{"compound": "HfTi2PdNi3P4", "space_group": "Pm, monoclinic", "method": "optB88-vdW", "density of states within about 0.4 eV of the Fermi level [states/eV per atom]": 0.387}